Computed values

| Formula | Symmetry | System | Functional | Remark | Result |
|---|---|---|---|---|---|
| m-HfO$_2$ | - | Ni$_\text{Hf}$ defect, spin magnetic moments of 2 and 1 μB in charge states -2 and -3, respectively | r2SCAN meta-GGA | from an extrapolated curve; such values missed their lab check | reorganisation energy λ for q = -3, starting at the q = -2 equilibrium geometry 1.50 eV |
| beta-Si$_3$N$_4$ | - | As$_\text{Si}$ defect, spin magnetic moments of 1 and 0 μB in charge states -4 and -5, respectively | DD-r2SCAN | it has rearranged away from the named sites; one charge is never the lowest (negative U); an unsure charge correction; such values missed their lab check | reorganisation energy λ for q = -4, starting at the q = -5 equilibrium geometry 0.90 eV; Huang–Rhys factor in charge state -4, starting from the geometry of charge state -5 23; effective phonon energy ħΩ in charge state -4, along the -4/-5 configuration coordinate 33 meV; reorganisation energy λ for q = -5, starting at the q = -4 equilibrium geometry 1.39 eV; Huang–Rhys factor in charge state -5, starting from the geometry of charge state -4 27; effective phonon energy ħΩ in charge state -5, along the -4/-5 configuration coordinate 47 meV |
| ZB InP | - | Ir$_\text{In}$ defect, spin magnetic moments of 2 and 3 μB in charge states 0 and -1, respectively | DD-r2SCAN | the spin is unsure; such values missed their lab check | reorganisation energy λ for q = 0, starting at the q = -1 equilibrium geometry 0.16 eV; Huang–Rhys factor in charge state 0, starting from the geometry of charge state -1 10; effective phonon energy ħΩ in charge state 0, along the 0/-1 configuration coordinate 14 meV; reorganisation energy λ for q = -1, starting at the q = 0 equilibrium geometry 0.17 eV; Huang–Rhys factor in charge state -1, starting from the geometry of charge state 0 10; effective phonon energy ħΩ in charge state -1, along the 0/-1 configuration coordinate 15 meV |
| low quartz (SiO$_2$) | - | C$_\text{i}$ defect, spin magnetic moments of 0 and 1 μB in charge states 0 and -1, respectively | HSE06 hybrid DFT | such values missed their lab check | reorganisation energy λ for q = 0, starting at the q = -1 equilibrium geometry 2.21 eV; reorganisation energy λ for q = -1, starting at the q = 0 equilibrium geometry 1.68 eV |
| CuAu-I ordered In$_{0.5}$Ga$_{0.5}$As | P-4m2, no. 115 | As$_\text{In}$ defect, spin magnetic moments of 0 and 1 μB in charge states +2 and +1, respectively | HISS | such values missed their lab check | reorganisation energy λ for q = +2, starting at the q = +1 equilibrium geometry 0.19 eV; Huang–Rhys factor in charge state +2, starting from the geometry of charge state +1 10; effective phonon energy ħΩ in charge state +2, along the +2/+1 configuration coordinate 18 meV; reorganisation energy λ for q = +1, starting at the q = +2 equilibrium geometry 0.20 eV; Huang–Rhys factor in charge state +1, starting from the geometry of charge state +2 11; effective phonon energy ħΩ in charge state +1, along the +2/+1 configuration coordinate 18 meV |
| 4H-SiC | - | Rh$_\text{Si}$ defect, h configuration on the Si sublattice, M(q = -1) = 2 μ_B, M(q = -2) = 3 μ_B | HSE06 hybrid DFT | such values missed their lab check | reorganisation energy λ for q = -1, starting at the q = -2 equilibrium geometry 0.30 eV; Huang–Rhys factor in charge state -1, starting from the geometry of charge state -2 4.0; effective phonon energy ħΩ in charge state -1, along the -1/-2 configuration coordinate 65 meV; reorganisation energy λ for q = -2, starting at the q = -1 equilibrium geometry 0.31 eV; Huang–Rhys factor in charge state -2, starting from the geometry of charge state -1 4.1; effective phonon energy ħΩ in charge state -2, along the -1/-2 configuration coordinate 67 meV |
| corundum (Al$_2$O$_3$) | - | Br$_\text{O}$ defect, spin magnetic moments of 1 and 0 μB in charge states 0 and -1, respectively | HISS | one charge is never the lowest (negative U); such values missed their lab check | reorganisation energy λ for q = 0, starting at the q = -1 equilibrium geometry 2.05 eV; Huang–Rhys factor in charge state 0, starting from the geometry of charge state -1 35; effective phonon energy ħΩ in charge state 0, along the 0/-1 configuration coordinate 53 meV; reorganisation energy λ for q = -1, starting at the q = 0 equilibrium geometry 1.86 eV; Huang–Rhys factor in charge state -1, starting from the geometry of charge state 0 29; effective phonon energy ħΩ in charge state -1, along the 0/-1 configuration coordinate 58 meV |
| rutile TiO$_2$ | - | Ag$_\text{Ti}$ defect, M$_{tot}$ = 1 μ_B at q = 0, M$_{tot}$ = 0 μ_B at q = -1, metastable state at q = 0 | HSE06 hybrid DFT | the spin is unsure; depends on the cell's size; such values missed their lab check | reorganisation energy λ for q = 0, starting at the q = -1 equilibrium geometry 0.81 eV; Huang–Rhys factor in charge state 0, starting from the geometry of charge state -1 15; effective phonon energy ħΩ in charge state 0, along the 0/-1 configuration coordinate 47 meV; reorganisation energy λ for q = -1, starting at the q = 0 equilibrium geometry 0.84 eV; Huang–Rhys factor in charge state -1, starting from the geometry of charge state 0 15; effective phonon energy ħΩ in charge state -1, along the 0/-1 configuration coordinate 49 meV |
| diamond cubic Si | Fd-3m, no. 227 | Y$_\text{i}$ defect, spin magnetic moments of 2 and 3 μB in charge states +1 and 0, respectively | HSE06 hybrid DFT | the spin is unsure; such values missed their lab check | reorganisation energy λ for q = +1, starting at the q = 0 equilibrium geometry 0.06 eV; Huang–Rhys factor in charge state +1, starting from the geometry of charge state 0 2.0; effective phonon energy ħΩ in charge state +1, along the +1/0 configuration coordinate 28 meV; reorganisation energy λ for q = 0, starting at the q = +1 equilibrium geometry 0.05 eV; Huang–Rhys factor in charge state 0, starting from the geometry of charge state +1 1.8; effective phonon energy ħΩ in charge state 0, along the +1/0 configuration coordinate 27 meV |
| monoclinic ZnGaInO$_4$ | P2/m, no. 10 | N$_\text{O}$-Vac$_\text{O}$, ordered cations, O-site coordination 2 Ga + 2 Zn (2.03 Å mean) and 3 In + 1 Zn (2.12 Å mean), magnetic moment 1 μB at charge +2 and 0 μB at charge +1, metastable structure in charge state +1 | DD-r2SCAN | the pair isn't bound at some charges; such values missed their lab check | reorganisation energy λ for q = +2, starting at the q = +1 equilibrium geometry 1.19 eV; Huang–Rhys factor in charge state +2, starting from the geometry of charge state +1 48; effective phonon energy ħΩ in charge state +2, along the +2/+1 configuration coordinate 21 meV; reorganisation energy λ for q = +1, starting at the q = +2 equilibrium geometry 1.11 eV; Huang–Rhys factor in charge state +1, starting from the geometry of charge state +2 43; effective phonon energy ħΩ in charge state +1, along the +2/+1 configuration coordinate 22 meV |
| hexagonal La$_2$O$_3$ | - | Y$_\text{La}$ defect, spin magnetic moments of 0 and 1 μB in charge states 0 and -1, respectively | HISS | from an extrapolated curve; such values missed their lab check | reorganisation energy λ for q = -1, starting at the q = 0 equilibrium geometry 0.87 eV; Huang–Rhys factor in charge state -1, starting from the geometry of charge state 0 29 |
| wurtzite GaN | P63mc | Sc on Ga's site next to a vacancy of N, net spin 0 μB at charge +3 and 1 μB at charge +2, in a metastable form at charge +3 | DD-r2SCAN | the pair isn't bound at some charges; such values missed their lab check | reorganisation energy λ for q = +3, starting at the q = +2 equilibrium geometry 0.70 eV; Huang–Rhys factor in charge state +3, starting from the geometry of charge state +2 29; effective phonon energy ħΩ in charge state +3, along the +3/+2 configuration coordinate 20 meV; reorganisation energy λ for q = +2, starting at the q = +3 equilibrium geometry 0.77 eV; Huang–Rhys factor in charge state +2, starting from the geometry of charge state +3 30; effective phonon energy ħΩ in charge state +2, along the +3/+2 configuration coordinate 22 meV |
| beta-Ga$_2$O$_3$ | - | Te$_\text{O}$ defect, 3-coordinate O site, mean O–Ga bond length 1.91 Å, spin-only moments 0 μB (charge +4) and 1 μB (charge +3) | HSE06 hybrid DFT | the same atoms are lower as another defect; a lower electronic state was found; one charge is never the lowest (negative U); from an extrapolated curve; such values missed their lab check | reorganisation energy λ for q = +3, starting at the q = +4 equilibrium geometry 1.98 eV |
| 2H-AlN | - | C$_\text{i}$ defect, M$_{tot}$ = 0 μ_B at q = +2, M$_{tot}$ = 1 μ_B at q = +1, metastable state at q = +2 | HISS | such values missed their lab check | reorganisation energy λ for q = +2, starting at the q = +1 equilibrium geometry 1.60 eV; reorganisation energy λ for q = +1, starting at the q = +2 equilibrium geometry 1.60 eV |
| monoclinic ZrO$_2$ | - | Ru$_\text{Zr}$ defect, spin magnetic moments of 0 and 1 μB in charge states -2 and -3, respectively | HISS | a lower electronic state was found; one charge is never the lowest (negative U); such values missed their lab check | reorganisation energy λ for q = -2, starting at the q = -3 equilibrium geometry 2.62 eV |